orthorhombic C4 Si3 Ti1 in Amm2
functional: PBEsol
remark: doubtful
hole conductivity effective mass (directional harmonic mean): 1.317 m0

tetragonal Cd4BeS5 (cadmium beryllium sulfide) in I-4m2
functional: PBEsol
hole conductivity effective mass (directional harmonic mean): 0.336 m0
arithmetic mean of the Voigt and Reuss shear moduli: 21.44 GPa
Young's modulus E in the Hill approximation: 58.08 GPa
elastic stiffness coefficient c11: 97.14 GPa
elastic stiffness coefficient c12: 38.58 GPa

triclinic Cd2 Mg3 S2 Se4 Zn1 in P1
functional: PBEsol
hole conductivity effective mass (directional harmonic mean): 0.431 m0
arithmetic mean of the Voigt and Reuss shear moduli: 17.57 GPa
Young's modulus E in the Hill approximation: 47.61 GPa
highest zone-center phonon frequency of the computed cell: 347.4 cm-1
alloy formation enthalpy from the Imm2 parent compounds CdZn2SSe2 and CdMg2SSe2: 4.373 meV atom⁻¹
ν_VRH: 0.354

tetragonal AgAlSnS4 (silver aluminum tin sulfide) in I-4
functional: BEEF-vdW
hole conductivity effective mass (directional harmonic mean): 1.913 m0

tetragonal Ag2BaSrSb2 (silver barium strontium antimonide) in P-4m2
functional: PBEsol
remark: doubtful
hole conductivity effective mass (directional harmonic mean): 0.218 m0

monoclinic Ge2 Mg1 O8 Zn3 in Cm
functional: LDA
hole conductivity effective mass (directional harmonic mean): 1.353 m0

Ga3B4P7 in I-4m2
functional: HLE16
hole conductivity effective mass (directional harmonic mean): 0.307 m0

K5RbAu4BrCl in Imm2
functional: r2SCAN
hole conductivity effective mass (directional harmonic mean): 0.271 m0
highest zone-center phonon frequency of the computed cell: 149.6 cm-1
alloy formation enthalpy from the I4/mmm parent compounds Rb6Au4BrCl and K6Au4BrCl: 1.566 meV atom⁻¹

monoclinic Ba2SnS3 (barium tin sulfide) in C2/c
functional: AK13
remark: doubtful
hole conductivity effective mass (directional harmonic mean): 1.498 m0

monoclinic Mg6 S5 Se1 in C2/m
functional: PBEsol
hole conductivity effective mass (directional harmonic mean): 0.464 m0
arithmetic mean of the Voigt and Reuss shear moduli: 52.61 GPa
Young's modulus E in the Hill approximation: 128.1 GPa
ν_VRH: 0.217
polycrystalline longitudinal sound velocity: 6.986 km s⁻¹

rhombohedral In1 S1 Te1 Y1 in R3m
functional: r2SCAN
hole conductivity effective mass (directional harmonic mean): 0.321 m0

monoclinic Ca2 Ge1 Sn1 Te4 in P2/m
functional: LDA
hole conductivity effective mass (directional harmonic mean): 0.371 m0
arithmetic mean of the Voigt and Reuss shear moduli: 30.03 GPa
Young's modulus E in the Hill approximation: 74.54 GPa
ν_VRH: 0.241
polycrystalline longitudinal sound velocity: 4.006 km s⁻¹

monoclinic Ag2 Ba1 S3 Se1 Si1 in Cm
functional: r2SCAN
hole conductivity effective mass (directional harmonic mean): 0.509 m0
highest zone-center phonon frequency of the computed cell: 512.9 cm-1
alloy formation enthalpy from the I-42m parent compounds BaAg2SiSe4 and BaAg2SiS4: 3.893 meV atom⁻¹

monoclinic CsGaSe2 (cesium gallium selenide) in C2/c
functional: r2SCAN
hole conductivity effective mass (directional harmonic mean): 1.539 m0

orthorhombic Ca4AlGa3O10 (calcium aluminum gallium oxide) in Fmm2
functional: r2SCAN
remark: doubtful
hole conductivity effective mass (directional harmonic mean): 1.440 m0

Cu2ZnSiS2Se2 in Fmm2
functional: rev-vdW-DF2
hole conductivity effective mass (directional harmonic mean): 0.360 m0

YAgTe2 in P-3m1
functional: r2SCAN
hole conductivity effective mass (directional harmonic mean): 0.258 m0

cubic Ca2ScNbO6 (calcium scandium niobium oxide) in Fm-3m
functional: N12
remark: doubtful
hole conductivity effective mass (directional harmonic mean): 1.339 m0

Ba2ZrGeO6 in P4/mmm
functional: PBEsol
remark: doubtful
hole conductivity effective mass (directional harmonic mean): 1.188 m0

orthorhombic Al4 In1 P3 Se3 in Pmm2
functional: PBEsol
hole conductivity effective mass (directional harmonic mean): 0.803 m0
arithmetic mean of the Voigt and Reuss shear moduli: 26.36 GPa
Young's modulus E in the Hill approximation: 67.48 GPa
ν_VRH: 0.280
polycrystalline longitudinal sound velocity: 4.908 km s⁻¹

orthorhombic K3 Li1 O2 Rb2 Te1 in Pmm2
functional: HSE06
remark: doubtful
hole conductivity effective mass (directional harmonic mean): 2.467 m0

tetragonal Cu1 O1 Se1 Y1 in P4/nmm
functional: LDA
hole conductivity effective mass (directional harmonic mean): 0.509 m0

monoclinic Br2 Cl4 In1 Sc1 in C2
functional: LDA
remark: doubtful
hole conductivity effective mass (directional harmonic mean): 1.190 m0

rhombohedral SrZnO2 (strontium zinc oxide) in R-3m
functional: r2SCAN
remark: doubtful
hole conductivity effective mass (directional harmonic mean): 1.105 m0